Crystal & System & Theory & Remark & Result \\
\hline
pristine (0001) facet of α-phase Al$_{2}$O$_{3}$ & surface Al atom (bonded to 5 O; 0.7 Å below the adsorbate-free surface's top heavy atom) beside reacted SiCl2 (split into Si (on O) and 2 × Cl (on Al)), adsorption density 0.73 nm⁻² & HSE06 ΔSCF on r2SCAN+rVV10 geometries & its lab check passed, but had no case like this; other products may be lower & aluminum 2p3/2 core-electron binding energy shift (ΔCEBE) from the same level in the substrate 0.10 eV \\
bare W(110) slab & Al atom (in CH3Al; bonded to C, and to 4 W of the surface) of the adsorbed product of the step AlMe2* → AlMe* + Me* (earlier: AlMe3 monomer dissociates at its bond to Me), adsorption density 0.88 nm⁻² & RPBE ΔSCF on r2SCAN+rVV10 geometries & not checked against measurements; the product may have lower forms & core-level Al 2p3/2 binding-energy shift (relative to Al bonded to 3 C in gaseous AlMe3, after adding the adsorbate-free surface's work function) -2.68 eV \\
AlN(0001), with three F for every four top Al atoms & surface Al atom (bonded to 3 N, and to Cl of the adsorbate; 1.7 Å below the adsorbate-free surface's top heavy atom) beside reacted SiMe3Cl (split into C3H9Si (on F) and Cl (on Al)), coverage 1.00 per nm² & r2SCAN ΔSCF on r2SCAN+rVV10 geometries & its lab check passed, but had no case like this; the slab has an unscreened polarization field; the slab's own field lowers the top's lines by roughly 0.55 eV against the substrate's; other products may be lower & aluminum 2p3/2 core-electron binding energy shift (ΔCEBE) from the same level in the substrate -0.09 eV; Al 2p3/2 CLS in the initial-state approximation, relative to the substrate peak -0.22 eV \\